Calculated properties

Formula; System; Functional; Remark; Energy of segregation from the same kind of site in bulk TiSi2 to the most stable site (negative if bound) [eV]
Zn-for-Ti substitution at the (131) twin boundary of C54-TiSi2; 1.37 solute atoms per nm², with a the shortest axis and c the longest; RPBE; not checked against measurements; -0.63